According to r²SCAN+U, calcite-type VBO3 has a volumetric strain ΔV/V0 due to filling with Li of 22.7 %, an average Li insertion potential vs. Li metal of 0.68 V, an energy above competing phases after full Li insertion of 168 meV per atom, a number of Li atoms inserted per formula unit of 1 and an average binding energy Eb of Li inserted into the lattice voids of 0.68 eV. At the r2SCAN level, Ti5C3As2 in R-3m shows a net spin moment of 0.00 μB per atom. At the r²SCAN+U level, Sr2CoTaO6 in Fm-3m shows an atomic volume of 11.7 Å³ per atom. According to r2SCAN, K3Pt4In4 in I-43m (face: (1 0 0)) has a γ_(100) for the most stable termination of 0.25 J/m² and a work function of the most stable (100) termination of 2.00 eV. According to r2SCAN, the Ba2BiIrO6(10-14) surface in R-3 has a surface formation energy of 0.67 J/m². At the r2SCAN level, KMnAs in P4/nmm shows a ΔE for the lowest-energy site swap of two unlike atoms of 3.88 eV. At the DD-RSH-CAM level, sinhalite (MgAlBO4) shows a calculated band-gap energy of 10.56 eV. According to r2SCAN, the Sr3Rh2Sn7(100) surface in Cmmm has a vacuum work function of 3.72 eV. According to r2SCAN, CaRu4B4 in I41/acd has an atomic volume of 11.5 Å³ per atom. At the r²SCAN+rVV10 level, CuTiF6 in P-1 shows a largest atomic magnetic moment of 0.80 μ_B, a magnetization of 0.00 T and an E(lowest non-FM order) − E(FM) of -2 meV per magnetic atom. At the r2SCAN level, the AlZr6N3(100) surface in P21/m shows a vacuum work function of 3.78 eV. According to r2SCAN, MS2-LiB in P63/mmc has a theoretical density of 1.29 g cm⁻³, a cohesive energy per atom of 4.08 eV per atom and a DOS at EF of 0.149 per eV per atom. At the r²SCAN+rVV10 level, the AgBiO2(001) surface in P21/m shows an ionization energy of 5.06 eV. At the r2SCAN level, Sr7Sn3O2 in Cmmm shows a theoretical density of 4.88 g cm⁻³, a decomposition energy ΔEd (compound minus competing phases) of 99 meV per atom, a cohesive energy per atom of 3.78 eV per atom and a DOS at EF of 0.35 per eV per atom. According to r²SCAN+rVV10, a neutral Te vacancy in Cd3ZnTe4 in P-43m (Te-rich) has a ΔEf of 2.64 eV. When SrSe (Fm-3m) is measured, the formation enthalpy is -387 kJ/mol, or -2.01 eV/atom (cubic). At the r²SCAN+rVV10 level, rock-salt SrSe in Fm-3m shows a formation energy of -2.39 eV per atom. In experiments on BaRh2Ge4S6 (orthorhombic), the density is 5.36 g/cm³ (calculated from X-ray cell). At the HSEsol level, BaRh2Ge4S6 in Pbca shows a calculated smallest direct gap of 2.15 eV, a calculated fundamental gap including spin–orbit effects of 2.15 eV, a theoretical density of 5.49 g cm⁻³ and a decomposition energy ΔEd (compound minus competing phases) of 9 meV per atom. According to r2SCAN, the Be15CdSn16P32(121) surface in P-4 (remark: may be polar) has a surface formation energy of 1.02 J/m². According to the study of adsorption in HSE06 (starting from r²SCAN's structures), the SrAu2Zn9(110) surface in I41/amd has a HSE06 adsorption energy of OH of -1.05 eV, a chlorine adsorption energy calculated with the HSE06 hybrid functional of -1.83 eV and a difference in adsorption energy (Cl minus OH) at the HSE06 level of -0.784 eV. At the the study of a defect in HSE06 (with r²SCAN's lattice and size correction) level, a Po dopant on a Bi site (Po_Bi) in Bi14MoO24 in P1 shows a HSE06 acceptor ionisation energy of the defect, measured from the top of the valence band of 2.97 eV, a distance of the deepest charge transition level from the closer band edge, calculated with HSE06 of 0.94 eV and a dopant donor level below the CBM (HSE06) of 0.94 eV. At the r2SCAN level, BaCu2S2 in P-3m1 shows a net spin moment of 0.00 μB per atom. At the r2SCAN level, CsBSe3 in P21/c shows an electronic dielectric permittivity εel (r2SCAN meta-GGA) of 4.33. As measured, Cu2CdGeSe4 (α, stannite type, I-42m) has a density of 5.45 g/cm³. According to r2SCAN, kesterite Cu2CdGeSe4 has a theoretical density of 5.62 g cm⁻³, a decomposition energy ΔEd (compound minus competing phases) of 16 meV per atom and a cohesive energy per atom of 3.26 eV per atom. At the r2SCAN level, the Sr2NiGe3(10-11) surface in P6/mmm (spin polarisation off) shows a surface formation energy of 1.00 J/m².